r²SCAN+SOC run on Na₂ZnGeCl₆ in R3, no. 146 finished: formation energy = -1.49 eV/atom
r2SCAN run on ordered Rb₀.₇₅K₀.₂₅H in Pm-3m, no. 221 finished: formation energy = -0.26 eV/atom
HSE06 run on LaLu5Bi2O6 in Cm finished: formation energy = -2.85 eV/atom
r2SCAN run on La₂CuBiS₅ in Ima2, no. 46 finished: formation energy = -1.57 eV/atom
r²SCAN+D4 run on In2TeSe in P-6m2 finished: formation energy = -0.54 eV/atom
PET-OMat-S (machine-learned potential) run on SrCaMgSe₃ in C2/c, no. 15 finished: formation energy = -1.72 eV/atom
r2SCAN run on CsMgZn₃As₃ in Pmm2, no. 25 finished: formation energy = -0.52 eV/atom
PBEsol run on Zr₂SiP₃ in P-4m2, no. 115 finished: formation energy = -1.03 eV/atom